Calculated properties

[r2SCAN+rVV10//rev-vdW-DF2] reaction Si3H8* → SiH3SiHSiH3* + H* on Si-terminated IrSi(011) (axes b < a < c) precovered with 2.5 CH2CHCH2 per nm², supercell area of 1.57 nm² (remark: the same calculation in rev-vdW-DF2 missed its lab check on clean surfaces' barriers; the layer rearranges into a higher form than its reference, and a lower one may exist): energy of the transition state relative to the gas-phase reactant = 0.35 eV
[rev-vdW-DF2] decomposition of surface-bound MoO2Br2 to surface-bound MoOBr2 and O on Mo(110) with 10.7 coadsorbed CO per nm², supercell area of 1.12 nm² (remark: this method missed its lab check on clean surfaces' barriers; the saddle has no imaginary mode on a rigid slab; any barrier to entering the layer is left out; further bonds break past the saddle): energy of the transition state relative to the gas-phase reactant = -0.89 eV
[RPBE//rev-vdW-DF2] the reaction SiH3Cl* → SiH3* + Cl* on Si-terminated TaSi2(10-12) precovered with 3.9 N(CH3)2 per nm², 1.53 nm² cell (remark: the layer rearranges into a higher form than its reference, and a lower one may exist): energy of the transition state relative to the gas-phase reactant = 2.21 eV
[r2SCAN+rVV10//rev-vdW-DF2] reaction Ru(CH3)Cp(CO)2* → RuCp(CO)2* + CH3* on Ru(0001) precovered with 6.3 CH3 per nm², supercell area of 1.59 nm² (remark: the same calculation in rev-vdW-DF2 missed its lab check on clean surfaces' barriers; the layer rearranges into a higher form than its reference, and a lower one may exist; the search may have missed a lower arrangement of the layer; any barrier to entering the layer is left out): energy of the transition state relative to the gas-phase reactant = -0.80 eV
[RPBE//rev-vdW-DF2] reaction SiHCl3* → SiCl3* + H* on Ru/Si-terminated CsCl-type RuSi(110) precovered with 12.3 O per nm², supercell area of 0.97 nm² (remark: the layer has a lower arrangement that the search missed; the barrier may be too high, as the path starts above the reactants' lowest state; the surface itself rearranges; counts from the reactant's rearranged layer; the top may be too high, as its layer is in a higher form than the reactant's; the search may have missed a lower arrangement of the layer; may include a further rebuilding of the surface): energy of the transition state relative to the gas-phase reactant = 2.48 eV
[rev-vdW-DF2] reaction Rh(MeCp)(chd)* → Rh(chd)* + (MeCp)* on Rh(211) precovered with 11.2 H per nm², 1.78 nm² cell, chd: 1,3-cyclohexadiene (remark: this method missed its lab check on clean surfaces' barriers): energy of the transition state relative to the gas-phase reactant = -2.13 eV
[optB88-vdW//rev-vdW-DF2] SiH4* → SiH3* + H* on acac-precovered Ir(111) (1.9 acac/nm²), 1.61 nm² cell, acac: acetylacetonate (remark: the same calculation in rev-vdW-DF2 missed its lab check on clean surfaces' barriers; the path may rise further; any barrier to entering the layer is left out; only an estimate, as no saddle converged): energy of the transition state relative to the gas-phase reactant = -0.11 eV
[r2SCAN+rVV10//rev-vdW-DF2] dissociation of adsorbed Ru(CO)4 into adsorbed Ru(CO)3 and CO on Al-terminated RuAl(100) with 13.0 preadsorbed H atoms per nm², supercell area of 1.07 nm² (remark: the same calculation in rev-vdW-DF2 missed its lab check on clean surfaces' barriers; the saddle has no imaginary mode on a rigid slab; the layer rearranges into a higher form than its reference, and a lower one may exist): energy of the transition state relative to the gas-phase reactant = -3.14 eV, energy of the transition state less that on the clean surface, both relative to the gas = 0.01 eV
[RPBE//rev-vdW-DF2] surface reaction AlCl3(ads) → AlCl2(ads) + Cl(ads) on Al/Ni-terminated NiAl(110) with 22.4 Ni adatoms per nm², supercell area of 0.94 nm²: energy of the transition state relative to the gas-phase reactant = -1.40 eV, energy of the transition state less that on the clean surface, both relative to the gas = -1.08 eV
[r2SCAN+rVV10//rev-vdW-DF2] elementary step NbCl5* → NbCl4* + Cl* on NbSi2(10-12) (Si termination) with CH3 pre-adsorbed at 6.5 per nm², supercell area of 1.53 nm² (remark: the same calculation in rev-vdW-DF2 missed its lab check on clean surfaces' barriers; the surface itself rearranges; the layer rearranges into a higher form than its reference, and a lower one may exist; may include a further rebuilding of the surface; getting through the layer probably has a higher barrier): energy of the transition state relative to the gas-phase reactant = 0.06 eV
[r2SCAN+rVV10//rev-vdW-DF2] the reaction Ni(CO)4* → Ni(CO)3* + CO* on Ni-terminated δ-Ni2Si(100) (axes b < a < c) precovered with 7.6 H per nm², 1.05 nm² cell (remark: the same calculation in rev-vdW-DF2 missed its lab check on clean surfaces' barriers; the barrier may be too high, as the path starts above the reactants' lowest state; the layer rearranges into a higher form than its reference, and a lower one may exist): energy of the transition state relative to the gas-phase reactant = -1.59 eV
[rev-vdW-DF2] dissociation of adsorbed Ti(CH3)Cl3 into adsorbed TiCl3 and CH3 on Al-terminated Al3Ti(110) with 17.1 preadsorbed H atoms per nm², supercell area of 1.4 nm² (remark: this method missed its lab check on clean surfaces' barriers; the saddle has no imaginary mode on a rigid slab; the layer rearranges into a higher form than its reference, and a lower one may exist; the search may have missed a lower arrangement of the layer; any barrier to entering the layer is left out): energy of the transition state relative to the gas-phase reactant = -0.80 eV
[RPBE//rev-vdW-DF2] reaction SiH3N(CH3)2* → N(CH3)2* + SiH3* on Ni/Si-terminated NiSi(111) precovered with 3.5 N(CH3)2 per nm², supercell area of 1.16 nm² (remark: the barrier may be far too high, as the path may not begin at the reactant's lowest pose; the layer rearranges into a higher form than its reference, and a lower one may exist; getting through the layer probably has a higher barrier): energy of the transition state relative to the gas-phase reactant = 2.56 eV
[rev-vdW-DF2] the reaction MoO2Br2* → MoO2Br* + Br* on Si-terminated tetragonal MoSi2(112) precovered with 16.9 Si per nm², 1.24 nm² cell (remark: this method missed its lab check on clean surfaces' barriers; the layer has a lower arrangement that the search missed; the surface itself rearranges; counts from the reactant's rearranged layer; the top may be too high, as its layer is in a higher form than the reactant's): energy of the transition state relative to the gas-phase reactant = -2.35 eV, energy of the transition state less that on the clean surface, both relative to the gas = 0.58 eV
[optB88-vdW//rev-vdW-DF2] reaction ScCp2Cl* → Sc(cyclo[CCHCHCHCH])CpCl* + H* on Al/Sc-terminated Al3Sc(111) precovered with 15.3 Al per nm², supercell area of 2.03 nm² (remark: the same calculation in rev-vdW-DF2 missed its lab check on clean surfaces' barriers; the surface itself rearranges): energy of the transition state relative to the gas-phase reactant = -0.37 eV
[rev-vdW-DF2] reaction C2H2* → 2 CH* on Al-terminated θ-CuAl2(001) precovered with 5.5 N per nm², supercell area of 1.46 nm² (remark: this method missed its lab check on clean surfaces' barriers; the barrier may be too high, as the path starts above the reactants' lowest state; the surface itself rearranges; the layer rearranges into a higher form than its reference, and a lower one may exist; any barrier to entering the layer is left out): energy of the transition state relative to the gas-phase reactant = -1.15 eV
[r2SCAN+rVV10//rev-vdW-DF2] Al(CH3)2Cl* → Al(CH3)Cl* + CH3* on the Al/Co-terminated CoAl(110) surface with 14.3 preadsorbed Al atoms/nm², supercell area of 0.91 nm² (remark: the same calculation in rev-vdW-DF2 missed its lab check on clean surfaces' barriers; the slab's lower magnetic state isn't used): energy of the transition state relative to the gas-phase reactant = -1.64 eV
[RPBE//rev-vdW-DF2] AlH(CH3)2* → AlH(CH3)* + CH3* on CH3-precovered (7.8 nm⁻²) Al/Ir-terminated IrAl(110), supercell area of 1.02 nm² (remark: the saddle has no imaginary mode on a rigid slab; the surface itself rearranges; the layer rearranges into a higher form than its reference, and a lower one may exist; any barrier to entering the layer is left out): energy of the transition state relative to the gas-phase reactant = 2.78 eV
[RPBE//rev-vdW-DF2] reaction Co(acac)2* → Co(acac)* + acac* on Co/Si-terminated CoSi(100) precovered with 14.1 Si per nm², 1.56 nm² cell, acac: acetylacetonate (remark: the surface itself rearranges; DFT didn't follow the whole path): energy of the transition state relative to the gas-phase reactant = 0.80 eV
[RPBE//rev-vdW-DF2] reaction Ti(CH3CH(CH3)O)4* → Ti(CH3CH(CH3)O)3* + CH3CH(CH3)O* on Si-terminated C54-TiSi2(111) precovered with 3.3 N(CH3)2 per nm², supercell area of 1.82 nm² (remark: only an estimate, as no saddle converged): energy of the transition state relative to the gas-phase reactant = 3.02 eV
[RPBE//rev-vdW-DF2] SiH3Cl* ⟶ SiH3* + Cl* on a 4.0 nm⁻² Cp-precovered, Si-terminated CoSi2(111) surface, supercell area of 1.49 nm² (remark: the layer has a lower arrangement that the search missed; a structure isn't fully relaxed; a lower path, on which other bonds change too, may exist; the barrier may be too low, as DFT didn't follow the whole path): energy of the transition state relative to the gas-phase reactant = 2.29 eV
[r2SCAN+rVV10//rev-vdW-DF2] Si3H8* → SiH3SiHSiH3* + H* on Cl-precovered, Si-terminated tetragonal WSi2(112) (8.0 Cl/nm²), supercell area of 1.24 nm² (remark: the same calculation in rev-vdW-DF2 missed its lab check on clean surfaces' barriers; the layer has a lower arrangement that the search missed; the surface itself rearranges; counts from the reactant's rearranged layer; the top may be too high, as its layer is in a higher form than the reactant's; may include a further rebuilding of the surface): energy of the transition state relative to the gas-phase reactant = 1.20 eV, energy of the transition state less that on the clean surface, both relative to the gas = 1.40 eV